Computed values

| Crystal | Symmetry | System | Functional | Cell volume per atom [Å³ per atom] |
|---|---|---|---|---|
| PbCdTeO₆ | P312, no. 149 | - | LDA | 12.8 |
| Ga₃CuMg₂ | Pmm2, no. 25 | - | PBEsol | 16.8 |
| Zn₄Hg₂S₃Se₃ | P3m1, no. 156 | +1% uniaxial strain along [0001] | PBEsol | 22.8 |
| ordered Si₀.₅Sn₀.₅ | P-6m2, no. 187 | +1% biaxial strain in the (0001) plane | WC | 27.3 |